Calculated properties

ordered Nb₃Se₀.₂₅S₀.₇₅ [Fm-3] by DFT-LDA (remark: doubtful: it includes the strain energy of another functional's geometry) -> ΔH_mix relative to Nb₃S (Pm-3n) and Nb₃Se (Pm-3n) 3.251 meV per atom
SrCaNH [Imma] by r²SCAN -> Voigt–Reuss–Hill shear modulus 38.63 GPa, Young's modulus E in the Hill approximation 92.90 GPa, ΔH_mix relative to Sr₂NH (Fd-3m) and Ca₂NH (Fd-3m) 21.05 meV per atom, VRH Poisson's ratio 0.202, longitudinal wave speed cL in a polycrystal 5.604 km s⁻¹, S-wave velocity of the polycrystalline material 3.423 km s⁻¹
CuAuF5 [C2/c], Cr substituting for Cu, 1 in 4 by r²SCAN+rVV10 -> energy of substitution -4.2 eV
MgY2 [P4/mmm], Zr substituting for Y (13-fold site), 1 in 16 by GGA-PBEsol -> electronic density of states near the Fermi level (within about 0.4 eV) 1.229 states/eV per atom
Nb₄Si₄Bi₃Sb [I4mm] by r²SCAN -> ΔHf -0.3 eV atom⁻¹
ordered Hf₀.₅Ti₀.₅Ag [P4mm] by PET-OMAD-S (machine-learned potential) -> ΔHf -0.1 eV atom⁻¹
ordered Mg₃In₀.₇₅Ga₀.₂₅ [P4/mmm], aluminum at the magnesium position (AlMg) (site 4 of 5), substituted fraction x = 1/48 by MS-B86bl -> electronic density of states near the Fermi level (within about 0.4 eV) 0.373 states/eV per atom
WRh₃(10-10) surface [P6₃/mmc], film thickness 14.1 Å by HSE (remark: doubtful: it includes the strain energy of another functional's geometry) -> surface energy per unit area 2.7 J/m^2
LiTl₂TiCl₆ [R-3], neutral vacant titanium site (VTi), 40-atom supercell, referenced to the pure elements by GGA-PBEsol -> formation energy 2.5 eV
CoIr₃Pt₄Si₄ [I-42m] by SOGGA11 -> electronic density of states near the Fermi level (within about 0.4 eV) 0.587 states/eV per atom, ΔH_mix relative to CoPtSi (P4/nmm) and IrPtSi (P4/nmm) 0.890 meV per atom
Hg₆ZnCdTe₈ [P1] by Stillinger-Weber (force field) -> cell volume per atom 33 Å³ per atom
Ca2CoSi2O7 [P-421m] by PBEsol+DMFT -> maximum PM-phase persistent d-shell moment 2.866 Bohr magnetons, max. instantaneous d moment 2.889 Bohr magnetons
HfSnSSe₃ [P3m1] by HSE06+D3(BJ) -> computed largest gap near EF 0.955 eV, computed gap between the highest occupied and lowest unoccupied levels 0.955 eV
Rh₂AgSn₂(100) surface [P4/mbm], film thickness 11.3 Å by AM05 (remark: doubtful: it includes the strain energy of another functional's geometry) -> surface energy per unit area 1.7 J/m^2
Ti₃Si [Cmcm], bismuth at the silicon position (BiSi), substituted fraction x = 1/8 by HSE (remark: doubtful: the cells may differ in a second way, such as a distortion that only some of them made, so their differences needn't come from the stated change) -> electronic density of states near the Fermi level (within about 0.4 eV) 0.527 states/eV per atom
thallium monotelluride (TlTe) [C2/c], lead at the thallium position (PbTl), substituted fraction x = 1/16 by r²SCAN -> lattice parameter a 14.59 Å, cell length b 13.21 Å, lattice constant c 6.195 Å, mean distance between the dopant and its 10 nearest neighbours 3.551 Å, volumetric strain based on volume per atom 0.492 %
Ag3PSe4 [P-43m] by GGA-PBEsol -> cell volume per atom 24 Å³ per atom
silver zinc phosphate (AgZnPO₄) [I-4] by HSEsol -> computed minimum vertical band gap 4.246 eV, mh* (harmonic average over directions) 3.796 mₑ
BeZnGe₂As₄ [I-42m], tellurium at the arsenic position (TeAs), substituted fraction x = 1/16 by HSE (remark: doubtful: it includes the strain energy of another functional's geometry) -> energy of substitution 0.8 eV
ordered Cs₀.₄Li₀.₆Br(010) surface [C2/m], film thickness 8.7 Å by PBEsol+D3(BJ) -> CBM depth below vacuum 1.8 eV
ordered Mg₂.₅Zn₀.₅Ga [P6₃/mmc], calcium at the magnesium position (CaMg) (4-fold site), substituted fraction x = 1/30 by GGA-PBEsol -> energy of substitution -0.3 eV
B1 muriate of potash by GGA-PBEsol -> average high-frequency dielectric constant 2.386, isotropically averaged refractive index n(λ → ∞) 1.545, birefringence (ne − no) 0.000 [measured: electronic permittivity = 2.13 (NaCl type), refractive index = 1.472 (at 3800 nm)]
Na₂AgI₂Cl [Immm] by HSE (remark: doubtful: it includes the strain energy of another functional's geometry) -> ΔH_mix relative to Na₂AgCl₃ (Immm) and Na₂AgI₃ (Immm) -0.059 meV per atom
Bi₃InS₆ [Cmc2₁], neutral bismuth antisite on the indium site (BiIn), 40-atom supercell, referenced to the pure elements by MACE-MPA-0+D3(BJ) (machine-learned potential) -> formation energy 1.0 eV
ordered Hg₀.₆Zn₀.₄Te [Cm], neutral vacant mercury site (VHg) (site 1 of 3), periodic cell with 30 atoms by GGA-PBEsol -> computed gap between the highest occupied and lowest unoccupied levels 0.000 eV
RhNiAl₂ [Fm-3m] by r²SCAN -> computed band gap 0.0 eV
Ba₂SiSe₄ [P2₁/m], tin at the silicon position (SnSi), substituted fraction x = 1/4 by HSE -> lattice parameter a 7.124 Å, cell length b 7.131 Å, lattice constant c 9.191 Å, mean distance between the dopant and its 4 nearest neighbours 2.503 Å, volumetric strain based on volume per atom 2.283 %
TaRh₄Al₅ [P4/mmm], cobalt at the aluminum position (CoAl) (site 1 of 3), substituted fraction x = 1/20 by GGA-PBEsol -> energy of substitution 2.5 eV
Mg₃InAlO₆ [R3m], neutral vacant magnesium site (VMg) (site 3 of 3), periodic cell with 33 atoms by rev-vdW-DF2+SOC -> computed largest gap near EF 2.423 eV, computed gap between the highest occupied and lowest unoccupied levels 0.000 eV
Ca2IrO4 [Cmmm] by vdW-DF-cx -> electronic density of states near the Fermi level (within about 0.4 eV) 0.429 states/eV per atom
Ag₅Cu₂ [R-3m], palladium at the silver position (PdAg) (site 1 of 3), substituted fraction x = 1/20 by GGA-PBEsol -> energy of substitution -0.3 eV
PtCoO₂ delafossite, fluorine at the oxygen position (FO), substituted fraction x = 1/14 by HSE -> electronic density of states near the Fermi level (within about 0.4 eV) 0.194 states/eV per atom